Computed values

Hf5C2N3 (I4/mmm, no. 139) (-1.2% uniaxial deformation along [001]) was studied in PET-OMat-S (machine-learned potential), where its E(ε) − E(0) equals 2.674 meV per atom and its stress along the uniaxial loading direction (positive for tension) equals -6.026 GPa.

In4GaSb3P2 (Imm2, no. 44) was studied in PET-MAD-S 1.6 (machine-learned potential), where its formation energy equals -0.26 eV atom⁻¹.

rocksalt scandium bismuthide was studied in DFT-PBE, where its volume per atom equals 27.4 A^3/atom.

Within PET-OMat-S (machine-learned potential), HfNbTi2O8 (Cmm2, no. 35) is found to have an arithmetic mean of the Voigt and Reuss shear moduli of 97.95 GPa and a Hill-averaged Young's modulus of 253.2 GPa.

SnSi4Ge11 (Pm, no. 6) (-1% (010) biaxial strain) was studied in DFT (r2SCAN), where its distance from silicon to the furthest atom in its first coordination sphere equals 2.539 angstrom and its lattice strain perpendicular to the (010) planes equals 0.456 %.

Within HSE06@PBE, HZO (P2_1/m, no. 11) (ε_biax = -1.5% in the (010) plane, all other strains zero) is found to have a calculated lowest direct band-gap energy E_dir of 6.329 eV.

Within PET-OMat-S (machine-learned potential), In2AsSb (P3m1, no. 156) is found to have an arithmetic mean of the Voigt and Reuss shear moduli of 20.18 GPa, a Hill-averaged Young's modulus of 52.27 GPa, a C11 of 70.41 GPa, a C12 of 32.14 GPa, a C13 of 22.23 GPa and a C33 of 88.77 GPa.

Cd3Hg3S4Se2 (Cm, no. 8) (+0.8% uniaxial deformation along [100]) was studied in DFT-PBEsol, where its unit-cell parameter a equals 22.06 angstrom, its cell length b equals 4.188 angstrom, its unit-cell parameter c equals 6.832 angstrom, its ρ equals 6.448 g cm⁻³, its average nearest-neighbor distance equals 2.555 angstrom and its minimum first-shell distance around Se equals 2.621 angstrom.